Simulation summary

pristine rhenium (0001) substrate, C atom (in C3H9Si; bonded to 3 H and Si; one of 2 alike) of the adsorbed product of the step SiMe3(NMe2) → SiMe3* + NMe2*, coverage 0.95 per nm² by RPBE ΔSCF on r²SCAN+rVV10 geometries (remark: its lab check passed, but had no case like this; the product may have lower forms) => EB(C 1s) (EF = 0, calibrated to one experimental line) 283.76 eV
α-cristobalite SiO2(101) with 4.9 single silanols per nm², reaction O-H* + SiH2Me2 → O-SiHMe2* + H2 (first ligand exchange), 1.63 nm² cell by HSE06-D3(BJ)//r²SCAN+rVV10 with a ωB97M-V cluster correction (remark: r2SCAN+rVV10 missed its lab check on barriers) => intrinsic activation energy (adsorbed state to transition state) 1.72 eV, ΔE‡ relative to separated reactants 1.31 eV, backward activation energy from the adsorbed product complex 2.65 eV, overall energy barrier including desorption (largest rise from any state to a subsequent one) 1.72 eV
ZrCp(NMe2)3 adsorbed on hydroxylated rutile SnO2(110), with 4.7 terminal OH and 4.7 bridging OH per nm², coverage 0.78 per nm², reacted: ZrC11H24N3 (with H from the surface, on O) by r²SCAN+rVV10 (remark: not checked against measurements; depends on the slab's thickness; other products may be lower) => energy of reactive adsorption from the gas phase, negative for exothermic adsorption -1.65 eV
amorphous oxide of In and Zn in the atomic ratio 5:1, O atom (bonded to 4 In at 2.13 to 2.33 Å), defect-free, quenched sample 6 by HSE06 on r²SCAN geometries (remark: such values missed their lab check; a learned potential made the glass) => C_Q (e²qQ/h) of ¹⁷O 2.10 MHz
clean m-HfO₂(1̄11), C atom (bonded to 3 F and C) of intact adsorbed CF3COOH, coverage 0.76 per nm² by PBEsol ΔSCF on r²SCAN+rVV10 geometries (remark: its lab check passed, but had no case like this; at best metastable, as a reacted form is lower; a bond of the surface opens) => BE(C 1s) relative to E_vac of the surface prior to adsorption (single-line experimental calibration) 296.88 eV
θ-Al2O3 [C2/m], N on O's site, on the O site with 3 Al neighbours at a mean 1.83 Å, net spin 1 μB at charge +2 and 0 μB at charge +1, in a metastable form at charge +1 by r2SCAN (remark: from an extrapolated curve; such barriers missed their lab check, and real ones can be far lower) => Marcus electron-capture barrier, q = +2 1.20 eV, ΔEb for hole capture, q = +1 (classical, from potential energy curves along the configuration coordinate) 0.18 eV, activation barrier for capture of a hole at charge +1, Marcus model 0.16 eV
S vacancy near the a-SiO₂/monolayer-MoS₂ interface, 1.5 Å into the monolayer MoS2 from interface 1, at a site bonded to 3 Mo by HSE06+D3(BJ) (remark: one site in one model) => net spin magnetic moment in charge state +1 1 Bohr magnetons, shortest Mo-Mo distance across the vacancy in charge state +1 3.19 Å, highest Hirshfeld atomic spin density, on Mo, q = +1 0.25 Bohr magnetons
ordered Hf₀.₅Zr₀.₅O₂ [Pc, No. 7], Va(O)-Mg(Hf) complex, on the O site with 2 Hf + 1 Zr neighbours at a mean 2.11 Å, net spin 1 μB at charge +1 and 0 μB at charge 0 by DD-r²SCAN (remark: one charge is never the lowest (negative U)) => mass-weighted displacement ΔQ between charge states +1 and 0 2.78 amu^½ Å, peak atomic displacement for the +1/0 charge-state pair 0.18 Å
reaction Ni(PF3)4(g) + SiH3CH3(g) → NiSi(s) + 4 PF3(g) + H2(g) + CH4(g) by rev-vdW-DF2 (remark: this method missed its lab check, putting depositions too far uphill) => ΔG_rxn (200 °C, each gas at 1 bar) -2.53 eV, ΔG_rxn (300 °C, each gas at 1 bar) -3.10 eV, ΔG_rxn (400 °C, each gas at 1 bar) -3.66 eV
amorphous In-Zn oxide (In:Zn = 1:3), Zn atom (neighbours O at 1.92, 1.95 and 2.03 Å; H at 1.75 Å; nearest metal Zn at 2.96 Å; 1.75 Å from the defect) at an O vacancy holding one H (charge +1; as H on metal; the missing O was bonded to 4 Zn; nearest metals Zn at 1.9 Å, Zn at 2.0 Å, Zn at 2.1 Å, Zn at 2.7 Å and Zn at 3.4 Å) by HSE06 on r²SCAN geometries (remark: such values missed their lab check; a learned potential made the glass) => ⁶⁷Zn quadrupolar coupling constant C_Q -20.7 MHz, ηQ 0.23
H:Si₀.₅Ge₀.₅(100)-2×1 with both atoms of every dimer singly H-terminated, band of the Hf-Si stretch of Si bonded to three Ge and Hf (mixed with the motion of the slab's own bonds; one mode per cell) at the reacting site after the step Si-H* + HfCl4 → Si-HfCl3* + HCl, 1.2 nm² cell by PBEsol (remark: one random arrangement of the alloy; the product may have lower forms; less sure, as it couples to atoms that were held) => wave number (harmonic) 378 cm^-1
gaseous Hf(OMe)4(SMe2)⁻, doublet, in loosely held pieces, anion of: (dimethyl sulfide)tetramethoxohafnium by ωB97X-D3(BJ) => Hirshfeld partial charge on hafnium 0.70 e, spin population (Hirshfeld) of the hafnium atom 0.03
O vacancy with added 2 H near the interface of SiO2 on the polar faces of 4H-SiC (model 3), 0.8 Å into the amorphous SiO2 from interface 1, the Si face, (0001), of 4H-SiC against SiO2 by HSE06 (remark: one site in one model) => net spin magnetic moment in charge state 0 0.00 Bohr magnetons
RhSi [P2₁3, No. 198], B20 structure, in tension along [111], other stresses relaxed by r2SCAN => Rh-Si bond length (most elongated bond of this type) under a tensile strain of 12.5% 2.789 Å, Rh-Si bond length (most elongated bond of this type) under a tensile strain of 15% 2.938 Å, Rh-Si bond length (most elongated bond of this type) under a tensile strain of 17.5% 3.040 Å, Rh-Si bond length (most elongated bond of this type) under a tensile strain of 20% 3.100 Å, Rh-Si bond length (most elongated bond of this type) under a tensile strain of 22.5% 3.153 Å, Rh-Si bond length (most elongated bond of this type) under a tensile strain of 25% 3.186 Å
gas-phase dissociation S(OtBu)2⁺ → S(OtBu)⁺ (as loosely held pieces) + OtBu by ωB97M-V//ωB97X-D3(BJ) (remark: not checked against measurements) => dissociation energy at 0 K 3.20 eV
Ga₂O₃ in the amorphous phase, O atom (bonded to 3 Ga; 2.91 Å from the defect) at an O vacancy holding one H (charge -1; as H on metal; the missing O was bonded to 3 Ga; nearest metals Ga at 1.9 Å, Ga at 1.9 Å, Ga at 2.0 Å, Ga at 2.6 Å and Ga at 3.2 Å) by LAK on r²SCAN geometries (remark: such values missed their lab check; a learned potential made the glass; metals trap two of the electrons) => C_Q (e²qQ/h) of ¹⁷O 6.44 MHz